First-principles data

Formula	Case	Theory	Remark	Result
bond scission of adsorbed SiCl3N(CH3)2 that gives N(CH3)2* and SiCl3* on the Si-terminated (111) surface of CoSi2	-	rev-vdW-DF2	this method missed its lab check; only an estimate, as no saddle converged	barrier height from the adsorbed reactant to the transition state 1.15 eV; saddle-point energy with respect to the gaseous reactant 0.51 eV
the reaction Ru(acac)* → Ru* + acac* on Ru(10-11)	acac: acetylacetonate	optB88-vdW//rev-vdW-DF2	the same calculation in rev-vdW-DF2 missed its lab check; close to its periodic image, so may depend on the cell's size; the barrier may be too low, as DFT didn't follow the whole path	barrier height from the adsorbed reactant to the transition state 0.68 eV